Calculated properties

Calculations on Li3Cu7 in C2/m (lattice parameters set to Au3Cu7 values) with vdW-DF yield a DOS near EF (about ±0.2 eV) of 0.316 states/eV per atom.
With LDA, we obtain for LaLiGa in P63/mmc a DOS near EF (about ±0.2 eV) of 0.827 states/eV per atom.
With r2SCAN, we obtain for TaSi2C3 in P3m1 a DOS near EF (about ±0.2 eV) of 0.433 states/eV per atom.
Calculations on Cu2MoBr6 in R-3 with rev-vdW-DF2 yield a DOS near EF (about ±0.2 eV) of 0.497 states/eV per atom, a spin polarization near EF of 99.53 % and a highest spin magnetic moment among all atomic sites of 1.773 μ_B.